rev-vdW-DF2//r²SCAN+rVV10 gives the removal of one surface atom as SiCl(g) on Si(111) slab with Cl surface coverage of 7.8 atoms per square nanometre, built from the bare (2×2) surface with adatoms and rest atoms (lateral cell area of 1.53 nm²) (remark: not checked against measurements; a rebuilt layer, which a real surface needn't reach; an upper bound) a lowest removal energy found among the sites, with any ligands supplied by the surface of 4.10 eV.